rev-vdW-DF2//r²SCAN+rVV10 run on Al2O3(s) [R-3c], etch reaction 1/2 Al2O3(s) + 3 HCl(g) + CH3CN(g) → AlCl3(CH3CN)(g) + 1.5 H2O(g) (remark: only r2SCAN+rVV10 has a lab check's verdict) finished: ΔE_rxn per atom removed (overall reaction) = 0.16 eV
r²SCAN+rVV10 run on α-AlF3(01-12) at its sixfold-coordinated site, reaction Al* + 3 F* + PEt3(g) → Al vacancy + AlF3(PEt3)(g) at a top Al atom (originally bonded to 6 F), 1.92 nm² cell (remark: not checked against measurements) finished: ΔE_rxn per atom removed (overall reaction) = 3.97 eV
RPBE//r²SCAN+rVV10 run on fluorinated (-111) surface of monoclinic HfO2 with 18.3 F atoms per nm², reaction Hf* + 4 F* + 3 HCOOH(g) → Hf vacancy + HfF(HCOO)3(g) + 3 HF(g) at a top Hf atom (originally bonded to 6 F; already out on the surface, 6.3 Å from its lattice site), in a rebuilt form of the surface, 1.31 nm² cell (remark: r2SCAN+rVV10 missed its lab check on which materials etch; the surface has many rebuilt forms, and lower ones may exist; the surface is metastable, as it has a lower form) finished: ΔE_rxn per atom removed (overall reaction) = 2.09 eV
RPBE//r²SCAN+rVV10 run on HfF4(100) with a single HfF4 unit added, reaction Hf* + 4 F* + 2 SiI4(g) → HfF2I2(g) + 2 SiFI3(g) at the added Hf atom (originally bonded to 6 F), 1.52 nm² cell (remark: r2SCAN+rVV10 missed its lab check on which materials etch) finished: ΔE_rxn per atom removed (overall reaction) = -0.37 eV
RPBE//r²SCAN+rVV10 run on GaF3(01-12) with one added GaF3 unit, reaction Ga* + 3 F* + HI(g) → GaF2I(g) + HF(g) at the added Ga atom (originally bonded to 6 F), 2.01 nm² cell (remark: r2SCAN+rVV10 missed its lab check on which materials etch) finished: ΔE_rxn per atom removed (overall reaction) = 0.31 eV
RPBE//r²SCAN+rVV10 run on YF3(010) with a single YF3 unit added, reaction Y* + 3 F* + Sn(acac)2(g) → YF2(acac)(g) + SnF(acac)(g) at the added Y atom (originally bonded to 6 F), 1.66 nm² cell (remark: r2SCAN+rVV10 missed its lab check on which materials etch) finished: ΔE_rxn per atom removed (overall reaction) = 0.74 eV
RPBE//r²SCAN+rVV10 run on LaCl3 (10-10) surface, reaction La* + 3 Cl* + H2(g) → La vacancy + LaHCl2(g) + HCl(g) at a top La atom (originally bonded to 8 Cl), 1.96 nm² cell (remark: r2SCAN+rVV10 missed its lab check on which materials etch) finished: ΔE_rxn per atom removed (overall reaction) = 4.54 eV
ωB97M-V//r²SCAN+rVV10 run on β-ZrF4(100) with one added ZrF4 unit, reaction Zr* + 4 F* + Hdmae(g) → ZrF3(dmae)(g) + HF(g) (dmae = 2-dimethylaminoethoxide) at the added Zr atom (originally bonded to 6 F), 1.54 nm² cell (remark: r2SCAN+rVV10 missed its lab check on which materials etch) finished: ΔE_rxn per atom removed (overall reaction) = 1.73 eV
RPBE//r²SCAN+rVV10 run on HfF4 (-111) surface, reaction Hf* + 4 F* + Hhfac(g) → Hf vacancy + HfF3(hfac)(g) + HF(g) at a top Hf atom (originally bonded to 6 F), 1.78 nm² cell (remark: r2SCAN+rVV10 missed its lab check on which materials etch) finished: ΔE_rxn per atom removed (overall reaction) = 1.36 eV
HSE06-D3(BJ)//r²SCAN+rVV10 run on MgF2(110), reaction Mg* + 2 F* + H2O(g) → Mg vacancy + MgF(OH)(g) + HF(g) at a top Mg atom (originally bonded to 5 F), 1.58 nm² cell (remark: r2SCAN+rVV10 missed its lab check on which materials etch) finished: ΔE_rxn per atom removed (overall reaction) = 6.60 eV
ωB97M-V//r²SCAN+rVV10 run on MnCl2 (10-14) surface, reaction Mn* + 2 Cl* + dmpe(g) → Mn vacancy + MnCl2(dmpe)(g) (dmpe = 1,2-bis(dimethylphosphino)ethane) at a top Mn atom (originally bonded to 5 Cl), 1.58 nm² cell (remark: not checked against measurements) finished: ΔE_rxn per atom removed (overall reaction) = 1.26 eV
RPBE//r²SCAN+rVV10 run on bulk PbF2 [Fm-3m], etch reaction PbF2(s) + pyridine(g) → PbF2(py)(g) (py = pyridine) (remark: only r2SCAN+rVV10 has a lab check's verdict) finished: ΔE_rxn per atom removed (overall reaction) = 0.81 eV
r²SCAN+rVV10 run on bulk LaF3 [P-3c1], etch reaction LaF3(s) + PEt3(g) → LaF3(PEt3)(g) finished: ΔE_rxn per atom removed (overall reaction) = 3.60 eV
HSE06-D3(BJ)//r²SCAN+rVV10 run on bulk SnF4 [I4/mmm], etch reaction SnF4(s) + 2 H(Me2amd)(g) → SnF2(Me2amd)2(g) + 2 HF(g) (Me2amd = N,N'-dimethylacetamidinate) (remark: only r2SCAN+rVV10 has a lab check's verdict) finished: ΔE_rxn per atom removed (overall reaction) = 0.91 eV
HSE06-D3(BJ)//r²SCAN+rVV10 run on PdCl2(s) [Pnnm], etch reaction PdCl2(s) + Hhfac(g) → PdCl(hfac)(g) + HCl(g) (remark: only r2SCAN+rVV10 has a lab check's verdict) finished: ΔE_rxn per atom removed (overall reaction) = 2.68 eV